Computed values

At the GGA-PBEsol level, half-Heusler BiNiY (at 2 GPa) (remark: without LO-TO splitting) shows a highest phonon wavenumber at q = 0 (without LO–TO splitting) of 193 cm^-1.
At the OFR2 level, Cd3Mg4O7 [I4/mmm, #139] shows a m_h* (harmonic average over directions) of 0.722 m_e.
At the optB86b-vdW level, Ni4AlGe3 [Im-3m] shows an average volume per atom of 13 Å³ per atom.
At the r²SCAN+D3(BJ) level, Cu2GeTe4Zn [I-4, #82] shows an average volume per atom of 27 Å³ per atom.
At the evGW@r²SCAN level, ordered Sn0.25Si0.75 [P3m1, #156] (-3% uniaxial strain along [0001]) shows a calculated energy band gap of 0.6 eV.
According to HSE, RhSbTi [F-43m, #216] (on the lattice of TiRhBi) has a calculated minimum direct band gap of 2.250 eV.
At the BEEF-vdW level, AsGaNa [C2/m, #12] (-1% biaxial strain in the (001) plane) (remark: without LO-TO splitting) shows a highest phonon wavenumber at q = 0 (without LO–TO splitting) of 249 cm^-1.
According to DFT-LDA, L10 FeNi [P4/mmm, #123] (+1% biaxial strain in the (110) plane) has a lowest Γ-point phonon frequency excluding acoustic modes (imaginary reported as negative) of 204.2 cm^-1.
At the HSEsol level, Ba2CrTeO6 [Fm-3m] shows a calculated energy band gap of 0.0 eV.
According to r²SCAN, PdSr2Zn [R3m, #160] has an electrical resistivity at 300 K of 13 uOhm cm.
According to MACE-MPA-0+D3(BJ) (machine-learned potential), KNaAu2Se2 [Amm2] (remark: doubtful: it relaxed to a cell whose proportions differ from the given one's by over 8%; without LO-TO splitting) has a highest phonon wavenumber at q = 0 (without LO–TO splitting) of 231 cm^-1.
According to GGA-PBEsol, Cu2AgSn2 [P-3m1] (remark: doubtful) has a DOS near E_F (about ±0.2 eV) of 0.377 states/eV per atom.